Simulation summary

Q: What does PBEsol give for cubic hafnia (HfO2) (space group No. 205) (remark: doubtful)?
A: The C11 is 423.2 GPa.